compound & symmetry & case & theory & result \\
\hline
cesium lithium chromium bromide Cs$_2$LiCrBr$_6$ & P$\bar{3}$m1 & (11$\bar{2}$0)-oriented surface, d$_{slab}$ = 11.2 Å & HSE12s & VBM depth below vacuum 6.99 eV \\
Ag$_2$HgGeS$_3$Te(010) slab & Cm & d$_{slab}$ = 4.0 Å & HSE & theoretical band-gap energy 2.57 eV \\